First-principles data

orthorhombic Pt8La2Ge (Amm2, No. 38); DFT (r2SCAN); volume-specific absorption cross-section σ_abs/V of a small sphere in H₂O (400–700 nm) 15 μm²/μm³; volume-specific absorption cross-section σ_abs/V of a small sphere in H₂O (700–1350 nm) 3.9 μm²/μm³
Ta5Mo2 (C2/m); DFT (r2SCAN); volume-specific absorption cross-section σ_abs/V of a small sphere in H₂O (400–700 nm) 12 μm²/μm³; volume-specific absorption cross-section σ_abs/V of a small sphere in H₂O (700–1350 nm) 4.8 μm²/μm³
tetragonal Pt2LaSb2 (P4/nmm, No. 129); DFT (r2SCAN); volume-specific absorption cross-section σ_abs/V of a small sphere in H₂O (400–700 nm) 17 μm²/μm³; volume-specific absorption cross-section σ_abs/V of a small sphere in H₂O (700–1350 nm) 7.0 μm²/μm³
tetragonal AlBe2Zr2 (P4/mbm, No. 127); DFT (r2SCAN); volume-specific absorption cross-section σ_abs/V of a small sphere in H₂O (400–700 nm) 15 μm²/μm³; volume-specific absorption cross-section σ_abs/V of a small sphere in H₂O (700–1350 nm) 4.4 μm²/μm³
cubic AuAgMg2 (Fm-3m, No. 225); DFT (r2SCAN); volume-specific absorption cross-section σ_abs/V of a small sphere in H₂O (400–700 nm) 9.5 μm²/μm³; volume-specific absorption cross-section σ_abs/V of a small sphere in H₂O (700–1350 nm) 2.9 μm²/μm³
rhombohedral Au3Pt2 (R-3m, No. 166); DFT (r2SCAN); volume-specific absorption cross-section σ_abs/V of a small sphere in H₂O (400–700 nm) 19 μm²/μm³; volume-specific absorption cross-section σ_abs/V of a small sphere in H₂O (700–1350 nm) 3.1 μm²/μm³
orthorhombic GaPd2Sr2 (Fdd2, No. 43); DFT (r2SCAN); volume-specific absorption cross-section σ_abs/V of a small sphere in H₂O (400–700 nm) 30 μm²/μm³; volume-specific absorption cross-section σ_abs/V of a small sphere in H₂O (700–1350 nm) 5.6 μm²/μm³
orthorhombic Sn2PbPo3 (Immm, No. 71); r²SCAN+rVV10; volume-specific absorption cross-section σ_abs/V of a small sphere in H₂O (400–700 nm) 6.4 μm²/μm³; volume-specific absorption cross-section σ_abs/V of a small sphere in H₂O (700–1350 nm) 1.3 μm²/μm³
Y6Pd5Ga (Cmmm); DFT (r2SCAN); volume-specific absorption cross-section σ_abs/V of a small sphere in H₂O (400–700 nm) 30 μm²/μm³; volume-specific absorption cross-section σ_abs/V of a small sphere in H₂O (700–1350 nm) 7.3 μm²/μm³
orthorhombic Ag2Ca3 (Immm, No. 71); DFT (r2SCAN); volume-specific absorption cross-section σ_abs/V of a small sphere in H₂O (400–700 nm) 56 μm²/μm³; volume-specific absorption cross-section σ_abs/V of a small sphere in H₂O (700–1350 nm) 4.8 μm²/μm³
Sr2AuGe3 (Fmmm); DFT (r2SCAN); volume-specific absorption cross-section σ_abs/V of a small sphere in H₂O (400–700 nm) 12 μm²/μm³; volume-specific absorption cross-section σ_abs/V of a small sphere in H₂O (700–1350 nm) 7.0 μm²/μm³
cubic GaCe3 (Pm-3m, No. 221); DFT (r2SCAN); volume-specific absorption cross-section σ_abs/V of a small sphere in H₂O (400–700 nm) 14 μm²/μm³; volume-specific absorption cross-section σ_abs/V of a small sphere in H₂O (700–1350 nm) 3.1 μm²/μm³
cubic ordered Mg0.5Zn0.5Cu2 (F-43m, No. 216); DFT (r2SCAN); volume-specific absorption cross-section σ_abs/V of a small sphere in H₂O (400–700 nm) 21 μm²/μm³; volume-specific absorption cross-section σ_abs/V of a small sphere in H₂O (700–1350 nm) 1.6 μm²/μm³
orthorhombic PtCo3Mn4 (Pmmm, No. 47); DFT (r2SCAN); volume-specific absorption cross-section σ_abs/V of a small sphere in H₂O (400–700 nm) 10 μm²/μm³; volume-specific absorption cross-section σ_abs/V of a small sphere in H₂O (700–1350 nm) 7.9 μm²/μm³
TaNb2In (P4/mmm); DFT (r2SCAN); volume-specific absorption cross-section σ_abs/V of a small sphere in H₂O (400–700 nm) 13 μm²/μm³; volume-specific absorption cross-section σ_abs/V of a small sphere in H₂O (700–1350 nm) 3.6 μm²/μm³
orthorhombic Sn3CuLa (Cmmm, No. 65); DFT (r2SCAN); volume-specific absorption cross-section σ_abs/V of a small sphere in H₂O (400–700 nm) 16 μm²/μm³; volume-specific absorption cross-section σ_abs/V of a small sphere in H₂O (700–1350 nm) 4.5 μm²/μm³